Computed values

Q: What does DFT (r2SCAN) give for O-substituted SiGe (F-43m, 3.12% O occupancy on the Ge site, 7.3×10²⁰ cm⁻³) (ordered alloy, periodic array of neutral dopants, at the undoped r2SCAN lattice, site symmetry mm2, no spin-orbit coupling) (remark: not checked against measurements; other states lie between the host-like edges)?
A: The theoretical doped-minus-undoped band gap difference using the host-like band edges is 0.097 eV.

Task: estimate the TASK on r²SCAN geometries result for cubic SrTiO3 (Pm-3m) doped with Sn on 3.7% of the Ti sites (6.2×10²⁰ cm⁻³) (non-SOC calculation, ordered array of neutral impurities, host at its undoped r2SCAN lattice constants) (remark: the same calculation in HSE06 missed its lab check; forms that distort the whole host were lower).
Answer: theoretical doped-minus-undoped band gap difference using the host-like band edges 0.040 eV

Task: estimate the TASK on r²SCAN geometries result for Ia-3 In2O3 with 4.8×10²⁰ Si atoms/cm³ occupying 1.56% of the In positions (neutral dopant in a periodic supercell, site coordinated by 6 O, undoped r2SCAN lattice parameters, site symmetry -3, without SOC) (remark: the same calculation in HSE06 missed its lab check; another form is close in energy, and other methods may prefer it).
Answer: theoretical doped-minus-undoped band gap difference using the host-like band edges -0.064 eV

Q: What does TASK on r²SCAN geometries give for InAlP2 in the P-4m2 structure with 3.12% substitution of In by Cd (3.4×10²⁰ cm⁻³) (ordered alloy, periodic dopants in charge state q = 0, undoped lattice parameters from r2SCAN, w/o SOC) (remark: the same calculation in HSE06 missed its lab check; the band edge that is followed isn't the host's outermost in this method)?
A: The theoretical doped-minus-undoped band gap difference using the host-like band edges is -0.045 eV.

Task: estimate the HSE06 on r²SCAN+rVV10 geometries result for 2H-MoSe2 (P63/mmc) with O on 6.25% of the Se sites (2.0×10²¹ cm⁻³) (bulk layered crystal, periodic array of neutral dopants, at the undoped r2SCAN+rVV10 lattice, no spin-orbit coupling) (remark: this method missed its lab check; other states lie between the host-like edges).
Answer: theoretical doped-minus-undoped band gap difference using the host-like band edges -0.029 eV

Task: estimate the LAK on r²SCAN geometries result for H-doped MgZnO2 (Pmc2₁), 3.12% H_O, 1.3×10²¹ cm⁻³ (ordered alloy, periodic array of neutral dopants, site beside 2 Mg and 2 Zn, at the undoped r2SCAN lattice, site symmetry m, no spin-orbit coupling) (remark: the same calculation in HSE06 missed its lab check; another form is close in energy, and other methods may prefer it).
Answer: theoretical doped-minus-undoped band gap difference using the host-like band edges 0.232 eV

Task: estimate the TASK on r²SCAN geometries result for cubic ZnS (F-43m) with Al on 1.56% of the Zn sites (4.0×10²⁰ cm⁻³) (periodic array of neutral dopants, at the undoped r2SCAN lattice, no spin-orbit coupling) (remark: the same calculation in HSE06 missed its lab check).
Answer: theoretical doped-minus-undoped band gap difference using the host-like band edges -0.029 eV

Q: What does TASK on r²SCAN geometries give for Zn2SnO4 (P4122) with 6.25% of the Zn sites occupied by Al (1.5×10²¹ cm⁻³) (neutral dopant in a periodic supercell, site coordinated by 6 O, undoped r2SCAN lattice parameters, site symmetry 2, without SOC) (remark: the same calculation in HSE06 missed its lab check)?
A: The theoretical doped-minus-undoped band gap difference using the host-like band edges is -0.033 eV.

Q: What does LAK on r²SCAN geometries give for BP (F-43m) with a substitutional beryllium concentration of 1.3×10²¹ cm⁻³ (3.12% of the boron sublattice) (non-SOC calculation, ordered array of neutral impurities, host at its undoped r2SCAN lattice constants) (remark: the same calculation in HSE06 missed its lab check)?
A: The theoretical doped-minus-undoped band gap difference using the host-like band edges is -0.077 eV.

Q: What does LAK on r²SCAN geometries give for cubic ZnS (F-43m) with I on 6.25% of the S sites (1.6×10²¹ cm⁻³) (periodic array of neutral dopants, at the undoped r2SCAN lattice, no spin-orbit coupling) (remark: the same calculation in HSE06 missed its lab check)?
A: The theoretical doped-minus-undoped band gap difference using the host-like band edges is -0.107 eV.

Task: estimate the TASK on r²SCAN geometries result for InAlP2 in the P-4m2 structure with 6.25% substitution of Al by Ge (6.8×10²⁰ cm⁻³) (ordered alloy, periodic dopants in charge state q = 0, undoped lattice parameters from r2SCAN, w/o SOC) (remark: not checked against measurements; other states lie between the host-like edges; the band edge that is followed isn't the host's outermost in this method).
Answer: theoretical doped-minus-undoped band gap difference using the host-like band edges -0.009 eV

Q: What does DFT (r2SCAN) give for InAlP2 in the P-4m2 structure with 6.25% substitution of In by Cd (6.8×10²⁰ cm⁻³) (ordered alloy, periodic dopants in charge state q = 0, undoped lattice parameters from r2SCAN, w/o SOC) (remark: the same calculation in HSE06 missed its lab check)?
A: The theoretical doped-minus-undoped band gap difference using the host-like band edges is -0.029 eV.

Task: estimate the LAK on r²SCAN geometries result for Ge-substituted Zn2SnO4 (P4122) (3.12% Zn-site substitution, [Ge] = 7.7×10²⁰ cm⁻³) (neutral dopant in a periodic supercell, site coordinated by 6 O, undoped r2SCAN lattice parameters, site symmetry 2, without SOC) (remark: the same calculation in HSE06 missed its lab check; another form is close in energy, and other methods may prefer it).
Answer: theoretical doped-minus-undoped band gap difference using the host-like band edges -0.133 eV

Task: estimate the DFT (r2SCAN) result for In2O3 (Ia-3) with H on 1.04% of the O sites (4.8×10²⁰ cm⁻³) (periodic array of neutral dopants, at the undoped r2SCAN lattice, no spin-orbit coupling) (remark: the same calculation in HSE06 missed its lab check).
Answer: theoretical doped-minus-undoped band gap difference using the host-like band edges 0.117 eV

Q: What does LAK on r²SCAN geometries give for Si3Ge in the P-4m2 structure with 0.521% substitution of Si by C (1.9×10²⁰ cm⁻³) (ordered alloy, neutral dopants repeated periodically, site with 4 Si neighbors, r2SCAN lattice constants of the undoped host, site symmetry -42m, SOC neglected) (remark: the same calculation in HSE06 missed its lab check; another form is close in energy, and other methods may prefer it)?
A: The theoretical doped-minus-undoped band gap difference using the host-like band edges is -0.007 eV.

Q: What does DFT (r2SCAN) give for MgZnO2 (Pmc21) with In on 3.12% of the Mg sites (6.6×10²⁰ cm⁻³) (ordered alloy, periodic array of neutral dopants, at the undoped r2SCAN lattice, no spin-orbit coupling) (remark: the same calculation in HSE06 missed its lab check)?
A: The theoretical doped-minus-undoped band gap difference using the host-like band edges is -0.162 eV.